Computed values

* the reaction Rh(EtCp)(chd)(g) + 39/2 O3(g) → Rh(s) + C6H6(g) + 7 CO2(g) + 39/2 O2(g) + 11/2 H2O(g), chd: 1,3-cyclohexadiene: rev-vdW-DF2 (remark: this method missed its lab check, putting depositions too far uphill) reaction energy (electronic) -66.36 eV, ΔG at 200 °C with each gas at 1 bar -74.77 eV, ΔG at 300 °C with each gas at 1 bar -76.59 eV, ΔG at 400 °C with each gas at 1 bar -78.36 eV
* stack of monoclinic HfO2(010) between TiN(001) electrodes, interface index 1: HSE06 hybrid DFT (remark: one small model of the interface; this method failed its lab check on electron barriers) barrier for holes between the metal Fermi level and the oxide valence band edge 4.67 eV
* (110)-twinned MnP-type NiSi with Si replaced by Cu at the twin boundary, GB solute coverage = 2.94 atoms nm⁻²: LAK + Landauer transport (remark: the same calculation in r2SCAN missed its lab check on pure metals' clean boundaries; may not be converged) solute-induced increase in specific grain boundary resistance 0.4 fΩ m², specific resistance 1.58 fΩ m², mean reflection coefficient for electrons 48.7 %, specific Landauer conductance (per unit area) 0.3074 ×10¹⁵ S/m²
* Ge-doped rutile TiO2 (4 Ge replacing Ti in 8 formula units), one special quasirandom structure, stress-free, monoclinic Cm, axes of the ideal rutile cell ordered a ≤ b: r²SCAN+rVV10 (remark: not checked against measurements) length of lattice vector a 4.498 Å, unit-cell dimension b 4.498 Å, lattice parameter c 2.918 Å, V/Z 29.52 Å^3, maximum deviation from 90° of the angles between lattice vectors 0.2 degrees
* reduced-density amorphous InGaZnO4 (ρ = 4.75 g cm⁻³), Ga atom (bonded to 4 O; 3.35 Å from the defect) at interstitial H (charge +1; as a hydroxyl; nearest metals Ga at 2.4 Å, Zn at 2.5 Å, Zn at 2.7 Å, Zn at 2.7 Å and Zn at 3.2 Å): r2SCAN meta-GGA (remark: such values missed their lab check; a learned potential made the glass) ⁷¹Ga C_Q 27.5 MHz, EFG asymmetry parameter η 0.71
* alpha-Al2O3 in R-3c, interstitial Co, net spin 2 μB at charge +1 and 1 μB at charge 0: HSE06 hybrid DFT (remark: one charge is never the lowest (negative U); from an extrapolated curve; such values missed their lab check) E_rel (q = 0, from the q = +1 geometry) 2.21 eV, Huang–Rhys factor in charge state 0, starting from the geometry of charge state +1 66
* hydroxylated monoclinic ZrO2(-111), with 4.5 bridging OH per nm², surface O atom (bonded to H and Zr, and to Si of the adsorbate; 0.9 Å above the adsorbate-free surface's top heavy atom) beside reacted SiHCl3 (split into Cl2HSi (on O and Zr) and Cl (on Zr)), coverage 0.75 per nm²: r²SCAN on r²SCAN+rVV10 geometries (remark: other products may be lower) Bader charge on O in the ground state -1.45 e, QTAIM charge of O in the presence of the core hole, including the hole's charge -0.90 e
* lutetium monosilicide in #63, v_Lu: RPBE (remark: the same calculation in r2SCAN missed its lab check on diffusion in compounds) energy barrier for migration in the a direction, E_m 2.10 eV, sum of defect formation energy and migration barrier along a, stoichiometric crystal at 300 °C 3.95 eV, migration energy along the b axis 2.72 eV, b-axis diffusion activation energy, E_f + E_m, stoichiometric crystal at 300 °C 4.57 eV, activation energy for migration along [001] 2.10 eV, activation enthalpy for diffusion parallel to c, ΔH_f + ΔH_m, at stoichiometry and 300 °C 3.95 eV
* the gas-phase dissociative electron attachment e⁻ + Mo(NtBu)(OH)2 → Mo(NtBu)(OH) + OH⁻: r²SCAN-D4//ωB97X-D3(BJ) (remark: not checked against measurements; a ground state's spin is unsure) thermodynamic threshold energy at 0 K 2.49 eV
* tetragonal P42/nmc ZrO2 with La substituting 6.25% of the cation sites and charge-compensating vacancies on 1.56% of the O sites, epitaxial constraint: polar phase (111), biaxial strain +3%, orientation of lowest energy for this phase, 1 SQS, Zr30La2O63: r²SCAN+rVV10 (remark: not checked against measurements; the tetragonal cell is distorted, and is tetragonal only on average) ε_∞ (mean) 4.94
* V_O + 2 Cl near the a-Al2O3/a-InGaZnO4 interface, 0.2 Å deep in a-InGaZnO4, measured from interface 1: HSE06 hybrid DFT (remark: one site in one model; this method missed its lab check) (+2/0) charge transition level above the a-InGaZnO4 VBM 1.53 eV
* rhodium aluminide in #221, randomly placed Al vacancies, Al-site fraction 12%, overall site fraction 6.1/100: r²SCAN on PBEsol geometries estimated relative weight of Rh states in the Fermi-level PDOS 96 %, estimated relative weight of Al states in the Fermi-level PDOS 4 %